crystal & symmetry & system & functional & remark & result \\
\hline
Cd3S2Cl2 & R-3m & - & G0W0 from r²SCAN & - & theoretical fundamental band gap from G₀W₀ 2.67 eV \\
PdNiY3 & No. 146 & - & DFT-r2SCAN & - & bulk modulus 66 GPa \\
FeK8Sb7S16 & No. 5 & - & DFT-HSE06 & - & theoretical bandgap energy 1.86 eV \\
TiCu6Si2S9 & No. 44 & - & the study of doping limits (r²SCAN, against HSE06's band edges) & - & VBM-referenced Fermi energy at the hole-doping limit -0.26 eV; n-type pinning energy below the CBM 0.14 eV \\
HfCs12SiTe2F16 & No. 166 & - & r²SCAN+rVV10 & - & bulk modulus 25 GPa \\
Ag2LiP3S9 & No. 12 & - & r²SCAN+rVV10 & - & bulk modulus 26 GPa \\
Li3GdN2 & Ia-3 & - & r²SCAN+rVV10 & - & volumetric mass density 4.75 g/cm^3; energy relative to competing phases 9 meV/atom; E_coh 4.04 eV per atom \\
Pt20Co4SiP3 & No. 123 & - & DFT-r2SCAN & - & volume per atom 14.9 Å³/atom \\
HfBi10EuGe12Te36 & No. 5 & - & r²SCAN+rVV10 & - & volumetric mass density 6.43 g/cm^3; energy relative to competing phases 9 meV/atom; E_coh 3.16 eV per atom \\
LiBaAl3N4 & P42/m & - & r²SCAN+rVV10 & - & volumetric mass density 4.33 g/cm^3; energy relative to competing phases 34 meV/atom; E_coh 5.15 eV per atom \\
Ga2ZnNi3 & No. 164 & - & DFT-r2SCAN & - & modulus of elasticity in shear 47 GPa; modulus of elasticity in tension 129 GPa \\
CuSbTe & No. 109 & - & DFT-r2SCAN & - & formation energy 0.02 eV per atom \\
ReSi15N32 & No. 148 & - & DFT-r2SCAN & - & largest site-resolved magnetic moment 1.42 μ_B; net magnetization 0.00 T; FM stabilisation energy against the most favourable competing order -3 meV per magnetic atom \\
(0001) Sr2PI surface & No. 166 & - & DFT-r2SCAN & may be polar & E_surf 0.83 J/m2 \\
TiAs (titanium arsenide) & No. 194 & - & DFT-r2SCAN & - & volume per atom 17.3 Å³/atom \\
Rb2AcF5 & Cmcm & - & DFT-r2SCAN & - & theoretical bandgap energy 6.49 eV \\
(001) Ti3Ge3Sb2As surface & No. 129 & slab: large & DFT-r2SCAN & - & r²SCAN adsorption energy of F -0.79 eV \\
Sc6Ge7Br14Cl18 & No. 1 & - & r²SCAN+rVV10 & - & volumetric mass density 3.22 g/cm^3; energy relative to competing phases 17 meV/atom; E_coh 3.76 eV per atom \\
SnHf30AuC15TeBr28 & No. 8 & - & DFT-r2SCAN & - & volumetric mass density 7.44 g/cm^3; energy relative to competing phases 49 meV/atom; E_coh 5.90 eV per atom; density of states at the Fermi level 0.15 per eV per atom \\
La2OTe2 & No. 12 & - & DFT-r2SCAN & - & formation energy -2.51 eV per atom \\
(01-11) Ca23GeSb8B8O24 surface & No. 143 & - & DFT-r2SCAN & - & E_surf 0.92 J/m2 \\
WMoO6 & P21 & - & DFT-r2SCAN & - & volumetric mass density 5.84 g/cm^3; energy relative to competing phases 1 meV/atom; E_coh 6.02 eV per atom \\
InF (indium monofluoride) & No. 225 & - & DFT-r2SCAN & - & magnetic moment 0.00 μ_B/atom \\
Na4Zn3Se5 & Pnma & (015) surface & DFT-r2SCAN & - & E_surf 0.43 J/m2 \\